[BLYP] Mo1 Nb1 S4, free-standing 2D crystal (remark: doubtful: it includes the strain energy of another functional's geometry): E_f = -0.96 eV atom⁻¹
[TPSS] NaAgSn in P63/mmc (remark: doubtful: it includes the strain energy of another functional's geometry): E_f = -0.10 eV atom⁻¹
[MACE-MPA-0 (machine-learned potential)] Cu6 Lu1 Y1 in No. 166: E_f = -0.17 eV atom⁻¹
[rev-vdW-DF2] ordered W0.25Mo0.75Te2 in No. 187: E_f = -0.21 eV atom⁻¹
[DFT (PBE)] polar orthorhombic HfO2 in No. 29: E_f = -3.52 eV atom⁻¹ [observed: HfO2 (phase not stated): formation enthalpy -273.6 kcal/mol (298.15 K, combustion calorimetry)]
[DFT (LDA)] Cu2 Hf1 O4 V1 in No. 123 (remark: doubtful: it includes the strain energy of another functional's geometry): E_f = -1.86 eV atom⁻¹
[DFT (PBEsol)] ordered Ba0.5Sr0.5HfO3 in No. 123 (remark: doubtful: it includes the strain energy of another functional's geometry): E_f = -3.50 eV atom⁻¹
[DFT (PBE)] ordered InAs0.5Sb0.5 in No. 156: E_f = -0.15 eV atom⁻¹
[PET-OMat-S (machine-learned potential)] RhAgCu in P3m1: E_f = 0.14 eV atom⁻¹
[DFT (LDA)] ordered Ta0.5Nb0.5N in No. 123: E_f = -1.36 eV atom⁻¹
[DFT (PBEsol)] Ag1 Al6 Co1 Cu2 in No. 156: E_f = -0.26 eV atom⁻¹
[DFT (PBEsol)] HfSiC2 in P63mc: E_f = -0.04 eV atom⁻¹
[DFT (PBEsol)] Au2 Se4 Sr1 in No. 88 (remark: doubtful: it includes the strain energy of another functional's geometry): E_f = -0.61 eV atom⁻¹
[PBE+U] Co1 F1 Li2 O2 in No. 164: E_f = -2.25 eV atom⁻¹
[SevenNet-0 (machine-learned potential)] Al1 As2 Ga2 Sb1 in No. 156: E_f = -0.31 eV atom⁻¹
[WC] Mn2GaAlSn2 in P4mm (remark: doubtful: it includes the strain energy of another functional's geometry): E_f = -0.03 eV atom⁻¹